Calculated properties

According to DFT-PBEsol, Sr<sub>2</sub>Fe<sub>3</sub>O<sub>5</sub> [Cmmm] (on the lattice of Sr2Cu3O5) has a density of states within about 0.2 eV of the Fermi level of 0.614 states/eV per atom, a spin polarisation near the Fermi level of -61.86 % and a largest spin moment on one atom of 3.000 μB.